First-principles data

Sr$_{6}$BiAlB$_{6}$O$_{18}$ (space group R$\bar{3}$)
functional: harmonic phonons in HSE06 (as a correction to r2SCAN's)
1D u$_{rms}$ (Sr, 298 K, HSE06): 0.091 Å
average vibrational frequency of Sr (HSE06): 131 cm⁻¹

Sr$_{6}$CdHfB$_{6}$O$_{18}$ (space group R$\bar{3}$)
functional: harmonic phonons in HSE06 (as a correction to r2SCAN's)
1D u$_{rms}$ (Sr, 298 K, HSE06): 0.096 Å
average vibrational frequency of Sr (HSE06): 127 cm⁻¹